PET-MAD-S 1.6 (machine-learned potential) gives GaAl4P4As [R3m] (+1.2% shear strain between [0001] and [11-20]) an energy relative to the unstrained cell of 0.351 meV/atom and a shear stress of 0.469 GPa.

PET-OMat-S (machine-learned potential) gives In5GaP4Sb2 [Cm] (+1.6% biaxial strain in the (001) plane) an energy relative to the unstrained cell of 3.946 meV/atom and a mean in-plane stress, positive in tension of 1.347 GPa.